NbZrC2 (R-3m, No. 166) by r2SCAN -> quadrupole coupling size (Nb) 18.3 MHz, highest NQR line (Nb) 3.05 MHz, field gradient Vzz (C) -0.11 ×10²¹ V/m², field gradient's asymmetry (C) 0.00